First-principles data

When the Heusler TaNi$_2$Al (110) surface (t$_{film}$ = 10.5 Å) is calculated with r²SCAN, the vacuum work function is 4.5 eV.
We ran HSE on the monoclinic WP$_4$ (001) surface (C2/c, #15) (t$_{film}$ = 5.4 Å) and found that its vacuum work function is 5.3 eV.
When the orthorhombic Zr$_2$CSi (100) surface (Pmn2$_1$, #31) (t$_{film}$ = 6.4 Å) is calculated with TM, the vacuum work function is 3.2 eV.
When the (010) surface of ZrTiN (C2/m) (7.9 Å film) is calculated with HSEsol, the vacuum work function is 3.1 eV.
We ran r²SCAN+D3(BJ) on the hexagonal MgZnGa (11$\bar{2}$0) surface (P$\bar{6}$m2, #187) (t$_{film}$ = 13.0 Å) and found that its vacuum work function is 4.2 eV.
When selenium-site chlorine (ClSe) in a sheet of Mg$_2$SeI$_2$ (1 in every 9 substituted) is calculated with r²SCAN+D3(BJ)-ATM, the vacuum work function is 3.2 eV.
When the hexagonal DyCd$_2$ (11$\bar{2}$0) surface (P6/mmm, #191) (t$_{film}$ = 9.9 Å) is calculated with GGA-PBEsol, the vacuum work function is 3.9 eV.
When the tetragonal SrCa$_2$Pd$_2$ (100) surface (P4/mbm, #127) (t$_{film}$ = 11.8 Å) is calculated with r²SCAN, the vacuum work function is 2.9 eV.
We ran optB88-vdW on the (001) surface of CaLa5Au6 (Immm) (15.7 Å film) and found that its vacuum work function is 2.3 eV.
We ran r²SCAN+SOC on the (100) surface of Sc2Zn2Sn (P4/mbm) (6.8 Å film) and found that its vacuum work function is 3.5 eV.
When the (110) surface of Sc2NiAg (P4/mmm) (4.5 Å film) is calculated with DFT-LDA, the vacuum work function is 3.5 eV.
We ran r²SCAN on the hexagonal LaAg$_3$Zn$_2$ (10$\bar{1}$0) surface (P6$_3$/mmc, #194) (t$_{film}$ = 11.8 Å) and found that its vacuum work function is 3.9 eV.
We ran r²SCAN+rVV10 on the tetragonal VHfTaC$_3$ (100) surface (I4mm, #107) (t$_{film}$ = 9.4 Å) and found that its vacuum work function is 3.9 eV.
When the (110) surface of Hf2VC3 (I4/mmm) (9.0 Å film) is calculated with HSE12s+SOC, the vacuum work function is 3.7 eV.
When the tetragonal PuRu$_2$Si$_2$ (100) surface (I4/mmm, #139) (t$_{film}$ = 8.2 Å) is calculated with GGA-PBEsol, the vacuum work function is 4.4 eV.
When the orthorhombic TiBi$_2$ (010) surface (Fddd, #70) (t$_{film}$ = 5.1 Å) is calculated with HSE, the vacuum work function is 4.1 eV.
When a (111)-oriented film of YbTl$_3$ (~8 Å thick, outermost Tl replaced by Pb) is calculated with HSEsol (remark: doubtful), the vacuum work function is 3.8 eV.
When the rhombohedral SrRhZnIn (11$\bar{2}$0) surface (R3m, #160) (t$_{film}$ = 8.8 Å) is calculated with optPBE-vdW, the vacuum work function is 3.6 eV.
When the rhombohedral Ba$_2$RhNi (11$\bar{2}$0) surface (R3m, #160) (t$_{film}$ = 6.4 Å) is calculated with r²SCAN, the vacuum work function is 2.3 eV.
We ran r²SCAN on a (11$\bar{2}$0)-oriented film of palladium(II) selenide (~11 Å thick, outermost Se replaced by S) and found that its vacuum work function is 5.5 eV.
When the orthorhombic TaNbNi (010) surface (Fddd, #70) (t$_{film}$ = 6.3 Å) is calculated with GGA-PBEsol, the vacuum work function is 4.4 eV.
When the hexagonal Zr$_4$ZnInC$_2$ (11$\bar{2}$0) surface (P$\bar{6}$m2, #187) (t$_{film}$ = 5.0 Å) is calculated with r²SCAN+D3(BJ), the vacuum work function is 3.3 eV.
When the (100) surface of Ta2Nb (I4/mmm) (11.5 Å film) is calculated with vdW-DF-cx, the vacuum work function is 3.2 eV.
When the orthorhombic Ca$_2$PtAu (010) surface (Amm2, #38) (t$_{film}$ = 7.8 Å) is calculated with r²SCAN, the vacuum work function is 3.0 eV.
We ran mBEEF on the (100) surface of TaIr (Pmma) (6.9 Å film) and found that its vacuum work function is 4.7 eV.
When the orthorhombic NbWMo$_2$ (100) surface (Immm, #71) (t$_{film}$ = 9.5 Å) is calculated with optB88-vdW, the vacuum work function is 4.0 eV.
When the rhombohedral Ag$_6$Cu (11$\bar{2}$0) surface (R$\bar{3}$, #148) (t$_{film}$ = 3.7 Å) is calculated with r²SCAN, the vacuum work function is 4.4 eV.
When the orthorhombic Sr$_2$Ag (001) surface (Pnma, #62) (t$_{film}$ = 11.1 Å) is calculated with GGA-PBEsol, the vacuum work function is 2.6 eV.
We ran GGA-PBEsol on the Mg$_2$Lu Laves phase (10$\bar{1}$0) surface (t$_{film}$ = 5.1 Å) and found that its vacuum work function is 3.5 eV.
When the hexagonal Ti$_4$InSnC$_2$ (11$\bar{2}$0) surface (P$\bar{6}$m2, #187) (t$_{film}$ = 6.2 Å) is calculated with HSE12s, the vacuum work function is 3.6 eV.
We ran MVS on the hexagonal Ca$_5$Mg (11$\bar{2}$0) surface (P$\bar{6}$m2, #187) (t$_{film}$ = 7.6 Å) and found that its vacuum work function is 2.7 eV.
When the monoclinic Li$_2$Ta$_3$N$_5$ (110) surface (C2/m, #12) (t$_{film}$ = 7.7 Å) is calculated with SG4, the vacuum work function is 2.9 eV.